Simulation summary

Q: What does hybrid DFT (HSE06) give for the (101) surface of SrCa2Au3 (P4/mmm) (13.8 Å film) (remark: doubtful: it includes the strain energy of another functional's geometry)?
A: The surface energy σ is 0.7 J m-2.